First-principles data

formula, symmetry, system, functional, remark, result
CaSnF6, R-3, fluorine interstitial (F_i), r2SCAN with HSE06 band edges, -, unpaired electrons (charge 0) 1; unpaired electrons (charge -1) 0.00
MgCd4S5, I-4, sulfur antisite on the cadmium site (SCd), r2SCAN+rVV10 with HSE06 band edges, -, unpaired electrons (charge +2) 0.00; unpaired electrons (charge +1) 1; unpaired electrons (charge 0) 0.00; unpaired electrons (charge -1) 1; unpaired electrons (charge -2) 0.00
MgZn7O8, Cm, "lithium replacing zinc (LiZn), 2a site at (0.58, 0, 0.67)", r2SCAN with HSE06 band edges, further charges may be stable, unpaired electrons (charge 0) 1; unpaired electrons (charge -1) 0.00
CsTmS2, R-3m, missing cesium atom (VCs), r2SCAN+rVV10 with HSE06 band edges, further charges may be stable, unpaired electrons (charge 0) 1; unpaired electrons (charge -1) 0.00
Ca5MgTe6, C2/m, "lanthanum replacing calcium (LaCa), 2a site at (0, 0, 0)", r2SCAN+rVV10 with HSE06 band edges, -, unpaired electrons (charge +1) 0.00; unpaired electrons (charge 0) 1
Na4AgF5, Immm, interstitial Na, r2SCAN with HSE06 band edges, further charges may be stable, unpaired electrons (charge +1) 0.00; unpaired electrons (charge 0) 1
Hf3O3N2, Cm, "missing nitrogen atom (VN), 2a site at (0.16, 0, 0.51)", r2SCAN with HSE06 band edges, further charges may be stable, unpaired electrons (charge +3) 0.00; unpaired electrons (charge +2) 1; unpaired electrons (charge +1) 0.00; unpaired electrons (charge 0) 1; unpaired electrons (charge -1) 2; unpaired electrons (charge -2) 1
Zn4B6O13, I-43m, "carbon replacing oxygen (CO), 2a site at (0, 0, 0)", r2SCAN with HSE06 band edges, further charges may be stable, unpaired electrons (charge +4) 0.00; unpaired electrons (charge +3) 1; unpaired electrons (charge +2) 0.00; unpaired electrons (charge 0) 2; unpaired electrons (charge -1) 1; unpaired electrons (charge -2) 0.00
BaZn(CO3)F2, P63/m, missing oxygen atom (VO), r2SCAN with HSE06 band edges, further charges may be stable, unpaired electrons (charge +2) 0.00; unpaired electrons (charge 0) 0.00; unpaired electrons (charge -1) 1; unpaired electrons (charge -2) 0.00
LuGG garnet, -, nitrogen replacing oxygen (NO), r2SCAN with HSE06 band edges, -, unpaired electrons (charge +3) 2; unpaired electrons (charge +2) 1; unpaired electrons (charge +1) 0.00; unpaired electrons (charge 0) 1; unpaired electrons (charge -1) 0.00
CaSc2TiO6, R3, "zirconium replacing scandium (ZrSc), 3a site at (0, 0, 0.22)", r2SCAN with HSE06 band edges, further charges may be stable, unpaired electrons (charge +1) 0.00; unpaired electrons (charge 0) 1
PtO2N2, R-3m, chlorine replacing oxygen (ClO), r2SCAN+rVV10 with HSE06 band edges, further charges may be stable, unpaired electrons (charge +1) 0.00; unpaired electrons (charge 0) 1
TlLuTe2, R-3m, Zr on Lu's site, r2SCAN+rVV10 with HSE06 band edges, -, unpaired electrons (charge +1) 0.00; unpaired electrons (charge 0) 1; unpaired electrons (charge -1) 2
alpha-magnesium orthogermanate, -, antimony replacing germanium (SbGe), r2SCAN with HSE06 band edges, -, unpaired electrons (charge +1) 0.00; unpaired electrons (charge 0) 1; unpaired electrons (charge -1) 0.00
chalcopyrite copper gallium selenide, I-42d, missing gallium atom (VGa), r2SCAN with HSE06 band edges, further charges may be stable, unpaired electrons (charge 0) 1; unpaired electrons (charge -1) 2; unpaired electrons (charge -2) 1; unpaired electrons (charge -3) 0.00
KCuS, Pnma, N on S's site, r2SCAN+rVV10 with HSE06 band edges, -, unpaired electrons (charge +1) 0.00; unpaired electrons (charge 0) 1; unpaired electrons (charge -1) 0.00
SrMgB2O5, P21/c, "missing boron atom (VB), 4e (0.18, 0.09, 0.43)", r2SCAN with HSE06 band edges, -, unpaired electrons (charge +2) 1; unpaired electrons (charge +1) 0.00; unpaired electrons (charge 0) 1; unpaired electrons (charge -1) 0.00; unpaired electrons (charge -2) 1; unpaired electrons (charge -3) 0.00
wurtzite AlAs, P63mc, As on Al's site, r2SCAN with HSE06 band edges, further charges may be stable, unpaired electrons (charge +2) 0.00; unpaired electrons (charge +1) 1; unpaired electrons (charge 0) 0.00; unpaired electrons (charge -2) 0.00
tetragonal Sr2ZnMoO6, -, missing molybdenum atom (VMo), r2SCAN with HSE06 band edges, -, unpaired electrons (charge +4) 0.00; unpaired electrons (charge +3) 1; unpaired electrons (charge +2) 0.00; unpaired electrons (charge +1) 1; unpaired electrons (charge 0) 0.00; unpaired electrons (charge -2) 0.00
AgScSe2, P-3m1, silver antisite on the scandium site (AgSc), r2SCAN with HSE06 band edges, further charges may be stable, unpaired electrons (charge 0) 2; unpaired electrons (charge -2) 0.00
Sr2TeF2, I4/mmm, La on Sr's site, r2SCAN with HSE06 band edges, -, unpaired electrons (charge +1) 0.00; unpaired electrons (charge 0) 1
SrSi7P10, P1, cobalt replacing strontium (CoSr), r2SCAN with HSE06 band edges, -, unpaired electrons (charge +2) 1; unpaired electrons (charge +1) 2; unpaired electrons (charge 0) 1; unpaired electrons (charge -1) 2
orthorhombic diarsenic pentoxide, -, hydrogen interstitial (H_i), r2SCAN with HSE06 band edges, further charges may be stable, unpaired electrons (charge +1) 0.00; unpaired electrons (charge 0) 1
Hf2N2S, P-3m1, Fe on Hf's site, r2SCAN with HSE06 band edges, further charges may be stable, unpaired electrons (charge 0) 4; unpaired electrons (charge -1) 5; unpaired electrons (charge -2) 4
SrCa5S6, C2/m, "missing calcium atom (VCa), 4g site at (0, 0.33, 0)", r2SCAN with HSE06 band edges, -, unpaired electrons (charge +2) 0.00; unpaired electrons (charge -1) 1; unpaired electrons (charge -2) 0.00
BaMgTe2, Pnma, missing magnesium atom (VMg), r2SCAN+rVV10 with HSE06 band edges, -, unpaired electrons (charge 0) 0.00; unpaired electrons (charge -1) 1; unpaired electrons (charge -2) 0.00
HgBeS2, Pna21, missing mercury atom (VHg), r2SCAN with HSE06 band edges, further charges may be stable, unpaired electrons (charge +2) 0.00; unpaired electrons (charge -1) 1; unpaired electrons (charge -2) 0.00
Ca5(BO3)3F, Cm, "beryllium replacing boron (BeB), at (0.42, 0.3, 0.05) on the 4b Wyckoff position", r2SCAN with HSE06 band edges, -, unpaired electrons (charge 0) 1; unpaired electrons (charge -1) 0.00
MgSe2O5 (magnesium diselenite), Pbcn, hydrogen interstitial (H_i), r2SCAN with HSE06 band edges, -, unpaired electrons (charge +1) 0.00; unpaired electrons (charge 0) 1; unpaired electrons (charge -1) 0.00
Mg2Si2As3P, C2, "oxygen replacing arsenic (OAs), 2a site at (0, 0.7, 0)", r2SCAN with HSE06 band edges, -, unpaired electrons (charge +1) 0.00; unpaired electrons (charge 0) 1; unpaired electrons (charge -1) 0.00
CaIn2O4 (calcium indium oxide), Fd-3m, missing indium atom (VIn), r2SCAN with HSE06 band edges, -, unpaired electrons (charge -2) 1; unpaired electrons (charge -3) 0.00
α-BaZn2As2, -, "iron replacing zinc (FeZn), Wyckoff position 4c at (0.1, 0.25, 0.05)", r2SCAN with HSE06 band edges, further charges may be stable, unpaired electrons (charge +1) 5; unpaired electrons (charge 0) 4; unpaired electrons (charge -1) 3